Compound	Space group	Method	Result
Ba5Mn3O12Cl apatite	-	r²SCAN+U	mean Bader atomic volume of barium 24.3 Å^3; mean Bader atomic volume of manganese 7.9 Å^3; mean Bader atomic volume of chlorine 29.6 Å^3; mean Bader atomic volume of oxygen 16.3 Å^3
YIrSi2	Cmcm	DFT (r2SCAN)	mean Bader atomic volume of yttrium 15.1 Å^3; mean Bader atomic volume of iridium 25.9 Å^3; mean Bader atomic volume of silicon 15.3 Å^3